Simulation summary

InGaZnO4 (amorphous), reaction Ga-O + H2 → Ga-H + H-O of one molecule with one Ga-O bond, at one 2.11 Å bond picked as typical, with the attacked Ga bonded to 5 O, and the leaving O to 1 Zn, 2 In and 1 Ga at angles of 98°, 110° and 139° to the bond, in the product by r2SCAN+rVV10 (remark: a learned potential made the glass; other bonds change too; reducing the cations instead may be far more favourable) -> distance from the attacked Ga to the leaving O 2.99 Å, distance from the attacked Ga to the molecule's attacking H 1.65 Å, distance from the molecule's attacking H to the transferred H 2.46 Å, distance from the leaving O to the transferred H 1.05 Å
(10-10) surface of AlN with one OH group bound to each outermost aluminum atom and one hydrogen atom to each outermost nitrogen atom, C atom (in C6H18HfN3; bonded to 3 H and N; one of 6 alike) of the adsorbed product of the step O-H* + Hf(NMe2)4 → O-Hf(NMe2)3* + HNMe2, adsorbed at an areal density of 1.08/nm² by r2SCAN ΔSCF on r2SCAN+rVV10 geometries (remark: not checked against measurements; the surface is metastable, as it has a lower form; the product may have lower forms) -> core-level C 1s binding-energy shift (relative to C bonded to 3 H and N in gaseous Hf(NMe2)4) -1.17 eV, initial-state part of the C 1s shift (relative to C bonded to 3 H and N in gaseous Hf(NMe2)4) -0.27 eV, final-state (screening) part of the C 1s shift (relative to C bonded to 3 H and N in gaseous Hf(NMe2)4) -0.90 eV
HO2 on hydroxylated α-Al2O3(0001) with 15.3 bridging OH per nm², adsorbed without dissociation, 0.73/nm² by ωB97M-V//r2SCAN+rVV10 (remark: not checked against measurements) -> adsorption energy (negative if bound) -0.88 eV
clean (111) surface of copper, N atom (bonded to 2 C and Si) of intact adsorbed SiH3(NiPr2), adsorbed at an areal density of 1.14/nm² by PBEsol ΔSCF on r2SCAN+rVV10 geometries (remark: its lab check passed, but had no case like this; at best metastable, as a reacted form is lower) -> core-level N 1s binding energy (from the Fermi level, calibrated to one measured line) 398.18 eV
rock-salt MgO with 4 Be for Mg in 16 formula units, one quasi-random cell, (001) film clamped to the lattice of VN, space group P1 by DFT-PBEsol (remark: not checked against measurements) -> lowest zone-center optical phonon (32-atom cell, no LO-TO splitting) 165 cm-1, highest zone-center optical phonon (32-atom cell, no LO-TO splitting) 971 cm-1
isolated neutral Ag–Te diatomic system, lowest electronic state found, head-on collision, vs. center-of-mass energy by scalar-relativistic r2SCAN (remark: not checked against measurements) -> distance of closest approach (at 1 eV) 1.991 Å, distance of closest approach (at 3 eV) 1.896 Å, distance of closest approach (at 10 eV) 1.713 Å, distance of closest approach (at 30 eV) 1.492 Å, distance of closest approach (at 100 eV) 1.227 Å, distance of closest approach (at 300 eV) 0.983 Å
Si(001)-(2×1):Cl at an in-plane strain of +3.0%, reaction H(g) + Cl* → HCl(g) (abstraction by a radical) at a surface Si atom, 2.51 nm² surface cell by rev-vdW-DF2//r2SCAN+rVV10 (remark: r2SCAN+rVV10 missed its lab check on barriers) -> activation barrier (from the adsorbed state) 0.15 eV, transition-state energy (relative to the separated reactants) 0.07 eV, reverse barrier (from the adsorbed products) 0.80 eV, overall barrier (largest rise from any state to a later one, desorption included) 0.23 eV
t-hafnium oxide, interstitial titanium by r2SCAN with HSE06 band edges (remark: a lower state may be missing; a further charge may be stable) -> highest stable charge 4 e, lowest stable charge 0.00 e
Al3Pt2 (P-3m1), aluminum vacancy by RPBE (remark: the same calculation in r2SCAN missed its lab check on diffusion in compounds) -> effective formation energy (stoichiometric crystal at 300 °C) 1.46 eV
the reaction PH* → H* + P* on Rh(111) by r2SCAN+rVV10//rev-vdW-DF2 (remark: the same calculation in rev-vdW-DF2 missed its lab check; the saddle is mainly another motion than the bond's breaking; the slab's lower magnetic state isn't used) -> activation barrier from the adsorbed reactant 0.37 eV
amorphous Ga-Zn oxide (Ga:Zn = 2:1), O atom (neighbours Ga at 1.84 Å (which has 4 O), Ga at 1.86 Å (4 O), Ga at 2.03 Å (5 O); 2.8 Å from the defect) at interstitial H (charge -1; as H on metal; nearest metals Ga at 1.6 Å, Zn at 1.8 Å, Ga at 2.9 Å, Ga at 3.2 Å and Zn at 3.2 Å) by DFT-r2SCAN (remark: not checked against measurements; a learned potential made the glass; usually not the lowest form at this charge; includes a lasting rearrangement of the glass; without the cell's charged background, about 0.2 eV higher per unit of positive charge; with the core hole its sign may differ) -> initial-state O 1s binding-energy shift (relative to its element's mean in the defect-free film) 0.18 eV, initial-state O 1s binding-energy shift (relative to the same atom without the defect) -0.46 eV
the first transition state in the aqueous cleavage of the B-O bond of B(OH)F-OSi(OH)3 (a cluster model of borosilicate glass) by OH⁻, 3 further explicit waters, etchant at 1 mol/L, associative path; at this point: B-O forms and H transfer by B3LYP-D4/C-PCM -> B-O distance (bond to the leaving group) 1.385 Å, magnitude of the imaginary frequency 235 cm-1, B-O distance (forming bond) 2.037 Å, angle between the forming bond and the bond to the leaving group 98 degrees
single N-for-O substitution in an amorphous oxide with cation composition In:Ga:Zn = 1:4:1, O site originally coordinated by two Ga at 1.82 and 1.83 Å and one Zn at 2.02 Å by HSE06 (relaxed in HSE06) (remark: a learned potential made the glass; not checked against measurements, and a related check on crystals missed; one site in one model; includes a lasting rearrangement of the glass) -> transition level below conduction band (+1/0) 1.27 eV, transition level above valence band (+1/-1) 2.12 eV, transition level above valence band (+1/0) 1.77 eV
gaseous GeHEt3⁺, doublet, cation of: triethylgermane by ωB97X-D3(BJ) -> zero-point energy 5.521 eV
elementary step NiCl2* + SiCl3* → NiCl* + SiCl4* on Ni/Si-terminated NiSi(111) by rev-vdW-DF2 (remark: further bonds break past the saddle) -> Ni-Cl distance in the transition state (breaking bond) 2.42 Å, Cl-Si distance in the transition state (forming bond) 2.51 Å, magnitude of the transition state's imaginary frequency (rigid slab) 149 cm-1, net Bader charge on the adsorbate in the transition state -1.59 e, zero-point correction to the forward barrier -0.02 eV
isolated neutral Zr–Pb diatomic system, most stable electronic state found by scalar-relativistic r2SCAN -> highest occupied orbital energy (0.35 Å apart) -2.97 eV, highest occupied orbital energy (0.4 Å apart) -3.22 eV, highest occupied orbital energy (0.45 Å apart) -3.18 eV, highest occupied orbital energy (0.5 Å apart) -3.72 eV, highest occupied orbital energy (0.6 Å apart) -3.98 eV, highest occupied orbital energy (0.7 Å apart) -4.49 eV
gas-phase oxidative addition RhCp + CH3OH → RhH(CH3O)Cp by transition-state theory with Eckart tunneling on CCSD(T)//ωB97X-D3(BJ) (remark: the same calculation in ωB97M-V missed its lab check on rates; needs a change of spin, so may be far slower; may be far slower at low pressure; its basis overbinds saddles with such heavy atoms, so the barrier is probably too low) -> log10 of the rate constant in cm³ molecule⁻¹ s⁻¹ (100 °C, singlet path, high-pressure limit) -11.9, log10 of the rate constant in cm³ molecule⁻¹ s⁻¹ (200 °C, singlet path, high-pressure limit) -12.4, log10 of the rate constant in cm³ molecule⁻¹ s⁻¹ (300 °C, singlet path, high-pressure limit) -12.8, log10 of the rate constant in cm³ molecule⁻¹ s⁻¹ (400 °C, singlet path, high-pressure limit) -13.0
amorphous SiO2 with 4.1 OH/nm², reaction O-H* + Ta(NMe2)5 → O-Ta(NMe2)4* + HNMe2 (Ta(NMe2)5 = pentakis(dimethylamido)tantalum), 1.45 nm² supercell by ωB97M-V//r2SCAN+rVV10 (remark: not checked against measurements; one patch of a glass that a learned potential made; the slab has a lower form) -> reaction energy (from the separated reactants to the adsorbed products) -2.03 eV, reaction energy (from the separated reactants to the separated products) -1.64 eV, desorption energy of the gaseous product 0.39 eV
amorphous phase of In-Ga-Zn-O with 1:2:1 cation stoichiometry, Zn atom (neighbours O at 1.90, 1.91 and 2.17 Å; H at 1.70 Å; nearest metal In at 3.11 Å; 1.7 Å from the defect) at an O vacancy holding two H (charge +2; as one H on metal and a hydroxyl; the missing O was bonded to 1 In, 2 Ga and 1 Zn; nearest metals Zn at 1.8 Å, In at 2.0 Å, Ga at 2.4 Å, Ga at 2.8 Å and Ga at 3.2 Å) by LAK on r2SCAN geometries (remark: such values missed their lab check; a learned potential made the glass; includes a lasting rearrangement of the glass) -> quadrupole coupling C_Q of ⁶⁷Zn -27.0 MHz, field-gradient asymmetry η 0.76
tantalum carbide (Fm-3m), random substitution of tantalum by ruthenium, Ta-site fraction 6%, overall site fraction 2.9/100 by DFT-PBEsol -> density 14.3 g/cm³, volume change from the perfect crystal with as many sites (uncertain by 0.5 points or more) -0.4 %
Al3Li (Pm-3m) by RPBE + defect scattering theory (remark: not checked against measurements; defects are too plentiful for the dilute model) -> residual resistivity per at.% of excess Al (dilute limit, with Al on Li's site as the compensating defect) 1.71 μΩ cm, residual resistivity per at.% of excess Li (dilute limit, with Li on Al's site as the compensating defect) 2.94 μΩ cm
gas-phase reaction MoCl5 + Si(OH)(OSiH3)3 → Mo(OSi(OSiH3)3)Cl4 + HCl, second reactant: a molecular model of a lone silanol; surface modeled: silica by ωB97M-V//ωB97X-D3(BJ) (remark: not checked against measurements) -> activation enthalpy at 298 K (from separated reactants, doublet path) -5.2 kJ/mol
third transition state in the aqueous cleavage of the B-O bond of B(OH)2-OSi(OH)3 (a cluster model of borosilicate glass) by H2SO4, 3 further explicit waters, etchant at 1 mol/L, its parts already together, associative path; at this point: B-O breaks by B3LYP-D4/C-PCM -> B-O distance (bond to the leaving group) 1.924 Å, magnitude of the imaginary frequency 195 cm-1
Ni3Al (Pm-3m), interstitial F, most stable site, F next to 1 Al and 3 Ni, F taken from HF with release of H2 by RPBE on rescaled r2SCAN geometries (remark: not checked against measurements; run without spin, though r2SCAN would give the crystal moments) -> solution energy (without zero-point energy) 3.76 eV, solution energy (with zero-point energy from r2SCAN) 3.74 eV